Simulation summary

crystal; space group; functional; average layer-to-layer distance [Å]
monoclinic VSnSe4; P2/m; r²SCAN+D3(BJ); 5.886
monoclinic HfTiS6; Pm; PBE+D3(BJ); 8.710
monoclinic Sb4Se3Te3; C2/m; rev-vdW-DF2; 9.823
monoclinic HfZrSe2Te2; P2/m; PBE+D3(BJ); 6.394